First-principles data

At the LAK on r2SCAN geometries level, an O atom (bonded to 3 In and 1 Zn at 1.93 to 2.21 Å) in amorphous In-Ga-Zn oxide (In:Ga:Zn = 10:1:1) (defect-free, quenched sample 2) (remark: such values missed their lab check; a learned potential made the glass) shows a ¹⁷O quadrupole coupling C_Q (eQV_zz/h) of -1.93 MHz.
According to r2SCAN, an O atom (bonded to 1 In and 2 Ga; 3.71 Å from the defect) at interstitial H (charge -1; as H on metal; nearest metals Ga at 1.6 Å, Zn at 2.5 Å, Ga at 2.7 Å, In at 2.9 Å and In at 3.3 Å) in a-In–Ga–Zn–O with cation ratio In:Ga:Zn = 1:4:1 (remark: such values missed their lab check; a learned potential made the glass; usually not the lowest form at this charge) has a ¹⁷O quadrupole coupling C_Q (eQV_zz/h) of 5.49 MHz and an electric field gradient asymmetry parameter of 0.48.
According to LAK on r2SCAN geometries, an O atom (bonded to 3 Ga; 3.16 Å from the defect) at an O vacancy holding two H (charge +2; as one H on metal and a hydroxyl; the missing O was bonded to 2 In and 1 Zn; nearest metals In at 2.1 Å, Zn at 2.1 Å, In at 2.2 Å, Ga at 2.9 Å and Zn at 3.4 Å) in non-crystalline InGaZnO4 formed by cooling at 3 kelvin per picosecond (remark: such values missed their lab check; a learned potential made the glass) has a ¹⁷O quadrupole coupling C_Q (eQV_zz/h) of 5.76 MHz.
According to LAK on r2SCAN geometries, an O atom (bonded to 2 Ga and 1 Zn; 3.91 Å from the defect) at interstitial H (charge +1; as a hydroxyl; nearest metals Zn at 2.3 Å, In at 2.5 Å, Zn at 2.6 Å, In at 2.6 Å and In at 2.8 Å) in a-In–Ga–Zn–O with cation ratio In:Ga:Zn = 2:2:1 (remark: such values missed their lab check; a learned potential made the glass) has a ¹⁷O quadrupole coupling C_Q (eQV_zz/h) of 5.72 MHz.
According to r2SCAN, an O atom (bonded to 1 In, 2 Ga and 1 Zn; 3.22 Å from the defect) at interstitial H (charge -1; as H on metal; nearest metals Zn at 1.9 Å, In at 1.9 Å, Ga at 2.6 Å, In at 2.8 Å and Zn at 2.8 Å) in a-In–Ga–Zn–O with cation ratio In:Ga:Zn = 1:3:2 (remark: such values missed their lab check; a learned potential made the glass; usually not the lowest form at this charge; includes a lasting rearrangement of the glass) has a ¹⁷O quadrupole coupling C_Q (eQV_zz/h) of -1.97 MHz and an electric field gradient asymmetry parameter of 0.14.
At the r2SCAN level, an O atom (bonded to 2 Ga and 1 Zn; 2.62 Å from the defect) at an O vacancy holding one H (charge -1; as H on metal; the missing O was bonded to 2 Ga and 2 Zn; nearest metals Zn at 1.9 Å, Ga at 2.1 Å, Ga at 2.1 Å, Zn at 2.2 Å and Zn at 3.2 Å) in amorphous ternary oxide containing gallium and zinc in a mole ratio of 1 to 1 (remark: such values missed their lab check; a learned potential made the glass; metals trap two of the electrons, and in HSE06 such forms are almost never as stable as charge +1) shows a ¹⁷O quadrupole coupling C_Q (eQV_zz/h) of 5.89 MHz and an electric field gradient asymmetry parameter of 0.82.
According to r2SCAN, an O atom (bonded to 4 In; 3.24 Å from the defect) at an O vacancy holding one H (charge -1; as H on metal; the missing O was bonded to 3 In; nearest metals In at 1.6 Å, In at 2.1 Å, Ga at 3.1 Å, In at 3.5 Å and In at 3.6 Å) in amorphous ternary oxide containing indium and gallium in a mole ratio of 1 to 1 (remark: such values missed their lab check; a learned potential made the glass; it may ionize in a larger cell; metals trap two of the electrons, and in HSE06 such forms are almost never as stable as charge +1) has a ¹⁷O quadrupole coupling C_Q (eQV_zz/h) of 2.25 MHz and an electric field gradient asymmetry parameter of 0.74.
At the r2SCAN level, an O atom (bonded to 1 Ga and 2 Zn at 1.83 to 2.07 Å) in a-In–Ga–Zn–O with cation ratio In:Ga:Zn = 1:3:6 (no defects, quench #4) (remark: such values missed their lab check; a learned potential made the glass) shows a ¹⁷O quadrupole coupling C_Q (eQV_zz/h) of -4.04 MHz and an electric field gradient asymmetry parameter of 0.88.
At the r2SCAN level, an O atom (bonded to 2 In and 2 Zn at 1.98 to 2.19 Å) in amorphous ternary oxide containing indium and zinc in a mole ratio of 2 to 1 (no defects, quench #2) (remark: such values missed their lab check; a learned potential made the glass) shows a ¹⁷O quadrupole coupling C_Q (eQV_zz/h) of 2.10 MHz and an electric field gradient asymmetry parameter of 0.49.
According to r2SCAN, an O atom (bonded to 4 In at 2.14 to 2.27 Å) in amorphous In2O3 (defect-free, quenched sample 2) (remark: such values missed their lab check; a learned potential made the glass) has a ¹⁷O quadrupole coupling C_Q (eQV_zz/h) of -2.21 MHz and an electric field gradient asymmetry parameter of 0.63.
At the LAK on r2SCAN geometries level, an O atom (bonded to 3 Ga; 2.71 Å from the defect) at an O vacancy (charge 0; the missing O was bonded to 2 In and 2 Ga; nearest metals In at 2.1 Å, In at 2.1 Å, Ga at 2.1 Å, Ga at 2.4 Å and In at 3.5 Å) in a-In–Ga–Zn–O with cation ratio In:Ga:Zn = 3:2:1 (remark: such values missed their lab check; a learned potential made the glass) shows a ¹⁷O quadrupole coupling C_Q (eQV_zz/h) of 4.81 MHz.
According to HSE06 on r2SCAN geometries, an O atom (bonded to 2 Ga and 1 Zn; 2.70 Å from the defect) at an O vacancy (charge 0; the missing O was bonded to 1 In, 1 Ga and 2 Zn; nearest metals Ga at 1.7 Å, In at 1.9 Å, Zn at 2.4 Å, Zn at 2.9 Å and Zn at 2.9 Å) in amorphous In-Ga-Zn oxide (In:Ga:Zn = 3:1:2) (remark: such values missed their lab check; a learned potential made the glass; includes a lasting rearrangement of the glass) has a ¹⁷O quadrupole coupling C_Q (eQV_zz/h) of 4.59 MHz.
According to LAK on r2SCAN geometries, an O atom (bonded to 2 In, 1 Ga and 1 Zn; 3.37 Å from the defect) at an O vacancy (charge 0; the missing O was bonded to 3 In and 1 Ga; nearest metals Ga at 1.8 Å, In at 2.0 Å, In at 2.4 Å, In at 2.5 Å and Ga at 3.5 Å) in a-In–Ga–Zn–O with cation ratio In:Ga:Zn = 2:1:2 (remark: such values missed their lab check; a learned potential made the glass) has a ¹⁷O quadrupole coupling C_Q (eQV_zz/h) of 2.08 MHz.
At the r2SCAN level, an O atom (bonded to 3 In and 1 Zn; 2.59 Å from the defect) at an O vacancy holding two H (charge +2; as one H on metal and a hydroxyl; the missing O was bonded to 2 In and 1 Zn; nearest metals Zn at 1.9 Å, In at 2.0 Å, In at 2.3 Å, In at 3.2 Å and In at 3.4 Å) in amorphous ternary oxide containing indium and zinc in a mole ratio of 1 to 1 (remark: such values missed their lab check; a learned potential made the glass) shows a ¹⁷O quadrupole coupling C_Q (eQV_zz/h) of -2.41 MHz and an electric field gradient asymmetry parameter of 0.33.
At the LAK on r2SCAN geometries level, an O atom (bonded to 1 In, 1 Ga and 1 Zn; 3.54 Å from the defect) at interstitial H (charge +1; as a hydroxyl; nearest metals In at 2.3 Å, In at 2.6 Å, Zn at 2.6 Å, In at 2.6 Å and In at 2.8 Å) in a-In–Ga–Zn–O with cation ratio In:Ga:Zn = 4:1:1 (remark: such values missed their lab check; a learned potential made the glass) shows a ¹⁷O quadrupole coupling C_Q (eQV_zz/h) of 3.72 MHz.
At the r2SCAN level, an O atom (bonded to 1 In, 1 Ga and 1 Zn at 1.83 to 2.11 Å) in amorphous In-Ga-Zn oxide (In:Ga:Zn = 1:1:2) (defect-free, quenched sample 5) (remark: such values missed their lab check; a learned potential made the glass) shows a ¹⁷O quadrupole coupling C_Q (eQV_zz/h) of 4.41 MHz and an electric field gradient asymmetry parameter of 0.33.